Compound & Space group & Case & Theory & Result \\
\hline
triclinic Sr2Se5S & P1 & - & r²SCAN & ΔHf -1.14 eV/atom \\
monoclinic Ag2SiSe3 & P21/c & -2.4% [010] uniaxial strain & PET-OMat-S (machine-learned potential) & wavenumber of the lowest-lying optical phonon at the Brillouin zone centre (negative if imaginary) 19.79 cm-1 \\